According to DFT-r2SCAN, the (0001) I1 intrinsic stacking fault in hexagonal AlN in P63mc (2% biaxial compressive strain in the plane) (remark: not checked against measurements) has a fault energy per unit area of 77.9 mJ/m².
According to DFT-r2SCAN, the antiphase boundary on (112) in AlAs in F-43m (after sliding sideways from the ideal structure, mean of two inequivalent boundaries) (remark: not checked against measurements; the two boundaries charge each other, so it depends on their spacing) has a fault energy per unit area of 1252 mJ/m².